DFT results

OSiZr3(100) surface in Cmcm, 3.5 Å film | r2SCAN+SOC (remark: doubtful: it includes the strain energy of another functional's geometry) | E_surf 1.81 J m-2